{"compound": "PbS2 (lead sulfide)", "space_group": "Pnnm, #58", "system": "(001) surface, 10.9 Å film", "method": "HISS", "electron affinity χ [eV]": 3.7}
{"compound": "InAlSe2 (indium aluminum selenide)", "space_group": "P-1, #2", "system": "(100) surface, 9.9 Å film", "method": "HSE06", "ionisation energy [eV]": 5.2}
{"compound": "Ba2Se3", "space_group": "P-1", "system": "(010) surface, 19.6 Å film", "method": "optB88-vdW", "remark": "doubtful: it includes the strain energy of another functional's geometry", "surface energy γ [J m-2]": 0.6}
{"compound": "Y6MoSb2 (yttrium molybdenum antimonide)", "space_group": "P-62m, #189", "system": "(10-10) surface, 21.0 Å film", "method": "r2SCAN", "surface energy γ [J m-2]": 0.9}